DFT results

Compound  Space group  Case  Method  Result
triclinic AlGa3O6  #2  Nb on the Ga site  the study of a defect in HSE06 (with r2SCAN's lattice and size correction)  defect's donor level by HSE06, below the conduction-band bottom 0.47 eV; defect's deepest level by HSE06, from the nearer band edge 1.99 eV
BaIn2P2  P21/m  -  G0W0 with spin-orbit coupling  computed band gap 1.0 eV
monoclinic MoY2O6  -  -  DFT-r2SCAN  electronic permittivity 4.37; lowest optical vibration at Γ 93 cm⁻¹; highest vibration at Γ, with the longitudinal shift 880 cm⁻¹
Ti2W2C3  C2/m  -  DFT-r2SCAN  volume 11 Å³ per atom